compound, space group, case, method, average DOS within approximately ±0.4 eV of the Fermi level [states/eV per atom]
Al3B5As8, Pm, at 3 GPa, LDA, 0.228